First-principles data

With rMS-RPBEl, we obtain for TiGaO3 (space group R3c, No. 161) a calculated band gap of 0.00 eV.